DFT results

ωB97M-V//r2SCAN+rVV10 run on TiCl4 adsorbed on bare amorphous Al2O3, coverage 0.90 per nm², reacted: split into TiCl3 (on Al and O) and Cl (on Al), 1 Ti-Cl bond opened (remark: not checked against measurements; one small patch, and a learned potential made the glass; other products may be lower) finished: reaction energy for chemisorption from the gas, with reaction at the surface (negative = exothermic) = -3.13 eV
r2SCAN+rVV10 with HSE06 band edges run on zinc-blende GaSb (F4̄3m), Pᵢ (remark: a lower state may be missing) finished: most positive stable charge state = 1 e, lower end of the stable charge-state range = -1 e
DFT (PBEsol) run on monoclinic P21/c HfO₂ doped with 6.25% Ti on the cation sites, clamped to the polar phase's (001) plane at 0% biaxial strain, in its own lowest orientation, one quasi-random Hf30Ti2O64 cell (remark: not checked against measurements) finished: minimum pseudocubic lattice parameter = 4.999 Å, intermediate pseudocubic lattice constant = 5.219 Å, longest edge of the pseudocubic cell = 5.245 Å
ωB97M-V/SMD//B3LYP-D4 run on first intermediate in the aqueous cleavage of the Si-O bond of SiF3-OSiF3 (a cluster model of SiO2) by HF with H3O⁺, 3 further explicit waters, etchant at 1 mol/L, its parts already together, associative path; at this point: adduct finished: Wiberg bond order (WBO) of the silicon–oxygen bond to the leaving group = 0.63, central Si atomic charge (IAO) = 2.07 e, partial charge on the leaving oxygen from intrinsic atomic orbital analysis = -1.03 e
ωB97M-V//ωB97X-D3(BJ) run on the gas-phase dissociative ionization e⁻ + AlMe2(NMe3) → AlMe(NMe3)⁺ + CH3 + 2 e⁻ (remark: not checked against measurements) finished: thermodynamic threshold energy at 0 K = 8.22 eV
r2SCAN on r2SCAN+rVV10 geometries run on RuAl(110) (clean surface), Si atom (bonded to 2 H, and to 2 Ru of the surface) of intact adsorbed SiH2, coverage 1.00 per nm² (remark: at best metastable, as a reacted form is lower) finished: ground-state Bader charge of Si = 1.54 e, Bader charge on core-ionised Si, counting the hole's positive charge = 0.45 e, extra electrons in the adsorbate's Bader volumes with the core hole relative to the ground state (overestimate of charge transfer) = 1.47
scalar-relativistic r2SCAN run on pair of neutral Zr and In atoms in vacuum, lowest electronic state found finished: energy difference ΔE between the second-lowest and lowest electronic configurations found at a separation of 1.4 Å = 0.06 eV, energy difference ΔE between the second-lowest and lowest electronic configurations found at a separation of 1.5 Å = 0.01 eV, energy difference ΔE between the second-lowest and lowest electronic configurations found at a separation of 1.8 Å = 0.01 eV, energy difference ΔE between the second-lowest and lowest electronic configurations found at a separation of 2.2 Å = 0.34 eV, energy difference ΔE between the second-lowest and lowest electronic configurations found at a separation of 2.4 Å = 0.55 eV, energy difference ΔE between the second-lowest and lowest electronic configurations found at a separation of 2.6 Å = 0.33 eV
ωB97M-V//ωB97X-D3(BJ) run on gaseous VS2, name: vanadium disulfide (remark: not checked against measurements; unsure, as CCSD(T) disagrees; spin-contaminated) finished: adiabatic ionization energy (rearranged cation) = 7.26 eV
ωB97M-V//PBE0-D3(BJ) run on the gas-phase reaction SiH4 + NH3 → SiH3(NH2) + H2 (remark: not checked against measurements; the barrier from the reactants' complex may be much higher) finished: one-step enthalpic barrier at 298 K, measured from the isolated reactants = 171.7 kJ/mol, Gibbs free energy of activation at 298 K and 1 bar (one step, relative to separated reactants) = 209 kJ/mol, Gibbs free energy of activation at 500 K and 1 bar (one step, relative to separated reactants) = 235 kJ/mol, Gibbs free energy of activation at 700 K and 1 bar (one step, relative to separated reactants) = 260 kJ/mol
DFT (r2SCAN) run on oxygen vacancy (V_O) in amorphous indium gallium zinc oxide with In:Ga:Zn = 2:1:3, 162-atom sample no. 7 (remark: a learned potential made the glass; not checked against measurements; the RPA puts such levels lower in energy) finished: EC − ε(+2/0) with each charge state at its lowest-energy site = -0.48 eV
PBEsol on HSE06 geometries run on diamond cubic Si (Fd-3m), vacancy of Si next to interstitial F, charge 0, spin 1/2, about Cs symmetry, nucleus: Si with 3 Si at 2.35 to 2.48 Å, 3.84 Å from the atom with the most spin, mean of 2 alike finished: spin-up minus spin-down electron count in the atom's Voronoi cell = 0.026 electrons
ωB97M-V/C-PCM//B3LYP-D4 run on the aqueous cleavage of the Si-Si bond of SiH3-SiH3 (a cluster model of silicon) by water (helped by ethylenediamine), 3 further explicit waters, etchant at 1 mol/L, associative path (remark: this method missed its lab check) finished: ΔGRC relative to isolated reactants (T = 25 °C) = 30.4 kJ/mol, ΔG_TS1 referenced to the separate reactants (Si–O bond making and H transfer, T = 25 °C) = 73.7 kJ/mol, G(first intermediate, adduct) − G(separated reactants) at 25 °C = 66.5 kJ/mol, ΔG(separated reactants → TS2) for Si–Si bond cleavage at 25 °C = 68.7 kJ/mol, Gibbs free energy change at 25 °C from the separated reactants to the second intermediate, with the bond broken and a new group bonded to the central atom = 51.4 kJ/mol, free-energy change for forming the third intermediate (cleaved bond, new group at the reaction centre) from the separated reactants at 25 °C = 52.2 kJ/mol
LAK on r2SCAN geometries run on amorphous InGaZnO4, O atom (bonded to 2 Ga and 1 Zn; 2.96 Å from the defect) at interstitial H (charge -1; as H on metal; nearest metals Zn at 1.7 Å, Ga at 1.7 Å, Zn at 2.7 Å, Ga at 3.2 Å and Ga at 3.2 Å) (remark: such values missed their lab check; a learned potential made the glass; usually not the lowest form at this charge) finished: C_Q(¹⁷O) = 5.64 MHz
ωB97M-V//ωB97X-D3(BJ) run on gaseous MoO2Cl(OEt), name: chloro(ethoxo)dioxomolybdenum (remark: the ion is at best metastable) finished: E(cation, optimized) − E(cation, neutral geometry) = -0.73 eV
scalar-relativistic r2SCAN run on pair of neutral B and Bi atoms in vacuum, lowest electronic state found, positive if the Bi end is positive finished: μ at 1.1 Å separation = 1.35 D, μ at 1.2 Å separation = 1.30 D, μ at 1.3 Å separation = 1.13 D, μ at 1.4 Å separation = 0.95 D, μ at 1.5 Å separation = 0.79 D, μ at 1.6 Å separation = 0.70 D
PBE0-D3(BJ)//ωB97X-D3(BJ) run on the gas-phase dissociative electron attachment e⁻ + Ru(allyl)Cl(CO)3 → Ru(allyl)Cl(CO)2⁻ + CO (remark: not checked against measurements) finished: thermodynamic threshold energy at 0 K = -0.39 eV